First-principles data

With r2SCAN + spin-orbit coupling, we obtain for holes in MgTiRhAl (F-43m) (remark: The undoped crystal's own electrons and holes change the coefficient by 10 μV/K or more up to 10¹⁸ per cm³ at 600 K and up to 10¹⁹ at 900 K, and the second set's often at heavier doping and lower temperature too. Those values hang on the gap, and on giving electrons and holes the same relaxation time. HSE06 gives these bands a gap of 1.11 eV) a S (300 K, doping 1e+18 cm⁻³) of 767 μV K⁻¹, a S (300 K, doping 1e+19 cm⁻³) of 569 μV K⁻¹, a S (300 K, doping 1e+20 cm⁻³) of 373 μV K⁻¹ and a S (300 K, doping 1e+21 cm⁻³) of 191 μV K⁻¹.
With r2SCAN + spin-orbit coupling, we obtain for n-type conduction in bismuth oxysulfide (Pnnm) (remark: The undoped crystal's own electrons and holes change the coefficient by 10 μV/K or more up to 10¹⁸ per cm³ at 900 K, and the second set's often at heavier doping and lower temperature too. Those values hang on the gap, and on giving electrons and holes the same relaxation time. r2SCAN usually makes a gap too narrow. HSE06 gives these bands a gap of 1.25 eV) a S (300 K, doping 1e+18 cm⁻³) of -315 μV K⁻¹, a S (300 K, doping 1e+19 cm⁻³) of -138 μV K⁻¹ and a S (300 K, doping 1e+20 cm⁻³) of -39 μV K⁻¹.
With r2SCAN + spin-orbit coupling, we obtain for holes in LiPrGe (P-62m) (remark: The undoped crystal's own electrons and holes change the coefficient by 10 μV/K or more up to 10²⁰ per cm³ at 300 K, up to 10²⁰ at 600 K and up to 10²¹ at 900 K, and the second set's often at heavier doping and lower temperature too. Those values, of which some even have their sign reversed, hang on the overlap, and on giving electrons and holes the same relaxation time. r2SCAN can close a real gap. In the DFT code and without spin-orbit coupling, HSE06 gives these bands no gap) a S (300 K, doping 1e+18 cm⁻³) of -40 μV K⁻¹, a S (300 K, doping 1e+19 cm⁻³) of 5 μV K⁻¹, a S (300 K, doping 1e+20 cm⁻³) of 93 μV K⁻¹ and a S (300 K, doping 1e+21 cm⁻³) of 60 μV K⁻¹.
Calculations on n-type conduction in Sr3Ge2N2 (P21/m) with r2SCAN + spin-orbit coupling (remark: The undoped crystal's own electrons and holes change the coefficient by 10 μV/K or more up to 10²¹ per cm³ at 300 K, up to 10²¹ at 600 K and up to 10²¹ at 900 K, and the second set's often at heavier doping and lower temperature too. Those values hang on the overlap, and on giving electrons and holes the same relaxation time. r2SCAN can close a real gap. HSE06 gives these bands no gap) yield a S (300 K, doping 1e+18 cm⁻³) of -3 μV K⁻¹, a S (300 K, doping 1e+19 cm⁻³) of -3 μV K⁻¹, a S (300 K, doping 1e+20 cm⁻³) of -3 μV K⁻¹ and a S (300 K, doping 1e+21 cm⁻³) of -2 μV K⁻¹.
With HSE06 + spin-orbit coupling, we obtain for n-type conduction in Ag2HgGeTe2Se2 (C2) a S (300 K, doping 1e+18 cm⁻³) of -199 μV K⁻¹, a S (300 K, doping 1e+19 cm⁻³) of -68 μV K⁻¹ and a S (300 K, doping 1e+20 cm⁻³) of -52 μV K⁻¹.
Calculations on electrons in InTa(PO4)2 (C2/m) with HSE06 + spin-orbit coupling yield a S (300 K, doping 1e+18 cm⁻³) of -604 μV K⁻¹, a S (300 K, doping 1e+19 cm⁻³) of -407 μV K⁻¹, a S (300 K, doping 1e+20 cm⁻³) of -223 μV K⁻¹ and a S (300 K, doping 1e+21 cm⁻³) of -84 μV K⁻¹.
Calculations on holes in RbSr(CO3)F (P-6m2) with HSE06 + spin-orbit coupling yield a S (300 K, doping 1e+18 cm⁻³) of 662 μV K⁻¹, a S (300 K, doping 1e+19 cm⁻³) of 464 μV K⁻¹, a S (300 K, doping 1e+20 cm⁻³) of 265 μV K⁻¹ and a S (300 K, doping 1e+21 cm⁻³) of 79 μV K⁻¹.
Calculations on electrons in NaTi2(PO4)3 (R-3c) with HSE06 + spin-orbit coupling (remark: The electrons are so heavy that they may hop rather than move in bands, which the calculation assumes) yield a S (300 K, doping 1e+18 cm⁻³) of -737 μV K⁻¹, a S (300 K, doping 1e+19 cm⁻³) of -538 μV K⁻¹, a S (300 K, doping 1e+20 cm⁻³) of -340 μV K⁻¹ and a S (300 K, doping 1e+21 cm⁻³) of -145 μV K⁻¹.
Calculations on electrons in Rb3PdH5 (P4/mbm) with r2SCAN + spin-orbit coupling yield a S (300 K, doping 1e+18 cm⁻³) of -591 μV K⁻¹, a S (300 K, doping 1e+19 cm⁻³) of -397 μV K⁻¹, a S (300 K, doping 1e+20 cm⁻³) of -229 μV K⁻¹ and a S (300 K, doping 1e+21 cm⁻³) of -103 μV K⁻¹.
Calculations on n-type conduction in huntite-type dysprosium aluminium borate with r2SCAN + spin-orbit coupling yield a S (300 K, doping 1e+18 cm⁻³) of -704 μV K⁻¹, a S (300 K, doping 1e+19 cm⁻³) of -506 μV K⁻¹, a S (300 K, doping 1e+20 cm⁻³) of -310 μV K⁻¹ and a S (300 K, doping 1e+21 cm⁻³) of -123 μV K⁻¹.
Calculations on holes in strontium magnesium tantalate (P-3m1) with r2SCAN + spin-orbit coupling yield a S (300 K, doping 1e+18 cm⁻³) of 722 μV K⁻¹, a S (300 K, doping 1e+19 cm⁻³) of 524 μV K⁻¹, a S (300 K, doping 1e+20 cm⁻³) of 328 μV K⁻¹ and a S (300 K, doping 1e+21 cm⁻³) of 151 μV K⁻¹.
With HSE06 + spin-orbit coupling, we obtain for holes in YCu3S3 (P-31m) a S (300 K, doping 1e+18 cm⁻³) of 497 μV K⁻¹, a S (300 K, doping 1e+19 cm⁻³) of 301 μV K⁻¹, a S (300 K, doping 1e+20 cm⁻³) of 130 μV K⁻¹ and a S (300 K, doping 1e+21 cm⁻³) of 63 μV K⁻¹.
With r2SCAN + spin-orbit coupling, we obtain for n-type conduction in Mg4P6ON12 (I-43m) a S (300 K, doping 1e+18 cm⁻³) of -430 μV K⁻¹, a S (300 K, doping 1e+19 cm⁻³) of -238 μV K⁻¹, a S (300 K, doping 1e+20 cm⁻³) of -83 μV K⁻¹ and a S (300 K, doping 1e+21 cm⁻³) of -24 μV K⁻¹.
Calculations on holes in β-tin(II) sulfide with HSE06 + spin-orbit coupling yield a S (300 K, doping 1e+18 cm⁻³) of 331 μV K⁻¹, a S (300 K, doping 1e+19 cm⁻³) of 155 μV K⁻¹ and a S (300 K, doping 1e+20 cm⁻³) of 66 μV K⁻¹.
With r2SCAN + spin-orbit coupling, we obtain for n-type conduction in Ba2VN3 (Cmce) a S (300 K, doping 1e+18 cm⁻³) of -503 μV K⁻¹, a S (300 K, doping 1e+19 cm⁻³) of -308 μV K⁻¹, a S (300 K, doping 1e+20 cm⁻³) of -136 μV K⁻¹ and a S (300 K, doping 1e+21 cm⁻³) of -42 μV K⁻¹.
With HSE06 + spin-orbit coupling, we obtain for holes in BaSr2AsN (P4/mmm) a S (300 K, doping 1e+18 cm⁻³) of 414 μV K⁻¹, a S (300 K, doping 1e+19 cm⁻³) of 226 μV K⁻¹, a S (300 K, doping 1e+20 cm⁻³) of 90 μV K⁻¹ and a S (300 K, doping 1e+21 cm⁻³) of 46 μV K⁻¹.
Calculations on electrons in CsPdCl3 (Ibam) with HSE06 + spin-orbit coupling yield a S (300 K, doping 1e+18 cm⁻³) of -659 μV K⁻¹, a S (300 K, doping 1e+19 cm⁻³) of -461 μV K⁻¹, a S (300 K, doping 1e+20 cm⁻³) of -273 μV K⁻¹ and a S (300 K, doping 1e+21 cm⁻³) of -115 μV K⁻¹.
With r2SCAN + spin-orbit coupling, we obtain for n-type conduction in stannite CCdTS (remark: The undoped crystal's own electrons and holes change the coefficient by 10 μV/K or more up to 10¹⁸ per cm³ at 600 K and up to 10¹⁹ at 900 K, and the second set's often at heavier doping and lower temperature too. Those values hang on the gap, and on giving electrons and holes the same relaxation time. r2SCAN usually makes a gap too narrow. HSE06 gives these bands a gap of 1.07 eV) a S (300 K, doping 1e+18 cm⁻³) of -192 μV K⁻¹, a S (300 K, doping 1e+19 cm⁻³) of -70 μV K⁻¹ and a S (300 K, doping 1e+20 cm⁻³) of -27 μV K⁻¹.
Calculations on holes in LiBeAs (P4/nmm) with HSE06 + spin-orbit coupling yield a S (300 K, doping 1e+18 cm⁻³) of 484 μV K⁻¹, a S (300 K, doping 1e+19 cm⁻³) of 303 μV K⁻¹, a S (300 K, doping 1e+20 cm⁻³) of 148 μV K⁻¹ and a S (300 K, doping 1e+21 cm⁻³) of 36 μV K⁻¹.
Calculations on n-type conduction in gamma-yttrium pyrosilicate (P21/c) with HSE06 + spin-orbit coupling yield a S (300 K, doping 1e+18 cm⁻³) of -410 μV K⁻¹, a S (300 K, doping 1e+19 cm⁻³) of -218 μV K⁻¹ and a S (300 K, doping 1e+20 cm⁻³) of -70 μV K⁻¹.
With HSE06 + spin-orbit coupling, we obtain for n-type conduction in Ba2HfSe2S2 (I4/mmm) a S (300 K, doping 1e+18 cm⁻³) of -444 μV K⁻¹, a S (300 K, doping 1e+19 cm⁻³) of -247 μV K⁻¹ and a S (300 K, doping 1e+20 cm⁻³) of -66 μV K⁻¹.
With HSE06 + spin-orbit coupling, we obtain for holes in HgPdP2O7 (C2/c) (remark: The holes are so heavy that they may hop rather than move in bands, which the calculation assumes) a S (300 K, doping 1e+18 cm⁻³) of 736 μV K⁻¹, a S (300 K, doping 1e+19 cm⁻³) of 538 μV K⁻¹, a S (300 K, doping 1e+20 cm⁻³) of 342 μV K⁻¹ and a S (300 K, doping 1e+21 cm⁻³) of 154 μV K⁻¹.
With r2SCAN + spin-orbit coupling, we obtain for holes in SbO(PO4) (C2/c) a S (300 K, doping 1e+18 cm⁻³) of 736 μV K⁻¹, a S (300 K, doping 1e+19 cm⁻³) of 538 μV K⁻¹, a S (300 K, doping 1e+20 cm⁻³) of 343 μV K⁻¹ and a S (300 K, doping 1e+21 cm⁻³) of 162 μV K⁻¹.
With HSE06 + spin-orbit coupling, we obtain for n-type conduction in rocksalt sodium fluoride a S (300 K, doping 1e+18 cm⁻³) of -421 μV K⁻¹, a S (300 K, doping 1e+19 cm⁻³) of -229 μV K⁻¹ and a S (300 K, doping 1e+20 cm⁻³) of -77 μV K⁻¹.